DFT results

trigonal LiNbO$_3$(11$\bar{2}$0) slab, 5.1 Å thick layer | GGA-PBE (remark: doubtful: it includes the strain energy of another functional's geometry) | surface formation energy 0.72 J m⁻²
trigonal ZrTa$_2$C$_3$(10$\bar{1}$0) slab (P$\bar{3}$m1, no. 164), 11.0 Å thick layer | WC (remark: doubtful: it includes the strain energy of another functional's geometry) | surface formation energy 4.05 J m⁻²
HfPdSi (Pnma), (010) surface, 9.7 Å film | MACE-MPA-0 (machine-learned potential) | surface formation energy 2.12 J m⁻²
ε-Ti$_2$N(001) slab, 7.5 Å thick layer | GGA-PBEsol | surface formation energy 3.03 J m⁻²
orthorhombic Hf$_3$AlN(110) slab (Cmcm, no. 63), 12.6 Å thick layer | RPBE (remark: doubtful: it includes the strain energy of another functional's geometry) | surface formation energy 2.16 J m⁻²
α-Al$_2$O$_3$(0001) slab, 6.6 Å thick layer | GGA-PBEsol (remark: doubtful: it includes the strain energy of another functional's geometry) | surface formation energy 1.87 J m⁻² [experiment: Al2O3 (R-3c): mean surface energy 1 J/m² (from equilibrium with liquid nickel, sessile drop)]
CaNi2Si2 (I4/mmm), (100) surface, 6.0 Å film | PET-OMat-S (machine-learned potential) | surface formation energy 1.29 J m⁻²
orthorhombic Ni$_2$GaSb(100) slab (Pmn2$_1$, no. 31), 7.3 Å thick layer | GGA-PBEsol | surface formation energy 1.36 J m⁻²
rhombohedral CsRbH$_2$(11$\bar{2}$0) slab (R$\bar{3}$m, no. 166), 8.8 Å thick layer | PW91 (remark: doubtful: it includes the strain energy of another functional's geometry) | surface formation energy 0.20 J m⁻²
orthorhombic RuIrNiSi$_6$(100) slab (Imm2, no. 44), 3.9 Å thick layer | MACE-MPA-0 (machine-learned potential) | surface formation energy 1.29 J m⁻²
orthorhombic GeSc$_2$Se$_2$Te$_2$(010) slab (Imm2, no. 44), 5.7 Å thick layer | PET-MAD-S 1.6 (machine-learned potential) | surface formation energy 0.22 J m⁻²
L10 MnGa(110) slab, 3.8 Å thick layer | GGA-PBE | surface formation energy 1.40 J m⁻²
monoclinic Pb$_2$Bi$_2$Te$_5$(010) slab (Cm, no. 8), 6.3 Å thick layer | GGA-PBE (remark: doubtful: it includes the strain energy of another functional's geometry) | surface formation energy 0.09 J m⁻²
B2 RuTi (Pm-3m), (110) surface, 13.1 Å film | PET-OMat-S (machine-learned potential) | surface formation energy 2.52 J m⁻²
TiNiGe (Pnma), (100) surface, 6.2 Å film | GGA-PBEsol | surface formation energy 2.46 J m⁻²
trigonal InAlAsSb(11$\bar{2}$0) slab (P3m1, no. 156), 8.5 Å thick layer | DFT-LDA | surface formation energy 0.45 J m⁻²
orthorhombic SiO$_2$(110) slab (C222$_1$, no. 20), 13.2 Å thick layer | r2SCAN meta-GGA | surface formation energy 1.99 J m⁻² [experiment: SiO2 (amorphous): mean surface energy 0.26 J/m² (296 K, total surface energy, anhydrous, heat of solution)]
hexagonal Rb$_3$As(0001) slab, 21.8 Å thick layer | DFT-LDA (remark: doubtful: it includes the strain energy of another functional's geometry) | surface formation energy 0.25 J m⁻²
rock-salt NaBr (Fm-3m), (110) surface, 12.5 Å film | GGA-PBE (remark: doubtful: it includes the strain energy of another functional's geometry) | surface formation energy 0.25 J m⁻² [experiment: NaBr (Fm-3m): surface energy 0.178 J/m² ((001) face, extrapolated to 0 K, cleavage or contact angle)]
tetragonal HfO$_2$(100) slab (P4$_2$/nmc, no. 137), 19.5 Å thick layer | SevenNet-l3i5 (machine-learned potential) | surface formation energy 1.10 J m⁻²
Fe$_2$AlB$_2$ MAB phase(100) slab, 4.3 Å thick layer | PET-OMat-S (machine-learned potential) | surface formation energy 2.86 J m⁻²
FeB-type LaSi(001) slab (Pnma, no. 62), 5.9 Å thick layer | PBE+D3(BJ) (remark: doubtful: it includes the strain energy of another functional's geometry) | surface formation energy 1.32 J m⁻²
cubic GdB$_{12}$(001) slab (Fm$\bar{3}$m, no. 225), 11.2 Å thick layer | SevenNet-0 (machine-learned potential) | surface formation energy 2.52 J m⁻²
monoclinic ZnSnO$_3$(001) slab (C2/m, no. 12), 22.6 Å thick layer | SevenNet-l3i5 (machine-learned potential) | surface formation energy 0.78 J m⁻²